vdW-DF2 gives Pb2SnSSe2 (space group P-3m1) (+2% biaxial strain in the (10-10) plane, other dimensions held) a calculated bandgap of 0.57 eV.

DFT-PBEsol predicts that ordered Sn0.5Ge0.5S0.5Se0.5 (space group No. 160) (remark: doubtful: it relaxed to a cell whose proportions differ from the given one's by over 8%) has a bulk modulus K of 50 GPa.

DFT (r2SCAN) predicts that AuSc5S8 (space group No. 216) (on the lattice of Sc5AgS8) has a nearest-neighbor distance averaged over all atoms of 2.495 angstrom and an avg. NN distance at the Au site (4 neighbors) of 2.488 angstrom.

MACE-MPA-0 (machine-learned potential) gives Ir2Si (space group No. 225) (remark: without LO-TO splitting) an ω_max(Γ) of 321 1/cm.

DFT (LDA) gives MgZnS2 (space group I-42d) (+2% uniaxial strain along [110]) a calculated direct gap Eg,dir of 2.405 eV.

DFT (LDA) gives BiCa (space group No. 194) (-1.6% biaxial strain in the (0001) plane) an atomic volume of 31.5 Å3/atom.

DFT (LDA) gives HfZn2SiO6 (space group No. 146) a calculated bandgap of 3.44 eV.

PET-OMAD-S (machine-learned potential) predicts that CaMg2Bi2 (space group P-3m1) (+0.75% biaxial strain in the (0001) plane) has an energy relative to the unstrained structure of 0.824 meV/atom and an average in-plane stress (σxx + σyy)/2 (tensile > 0) of 0.582 GPa.

MACE-MPA-0+D3(BJ) (machine-learned potential) predicts that HgCd5Se4Te2 (space group No. 156) (+4.5% uniaxial strain along [11-20], other dimensions held) has a min. optical phonon freq. at Γ (imag. as negative) of 17.65 1/cm.

DFT-PBEsol predicts that Zn6Cu2Ag2LuLa (space group No. 44) (+1.6% biaxial strain in the (010) plane) has an atomic volume of 17.1 Å3/atom.

HSE03 gives Ag4Si (space group Cmmm) a calculated bandgap of 0.00 eV.

optB88-vdW gives MnSeTe (space group P3m1) a calculated bandgap of 0.00 eV.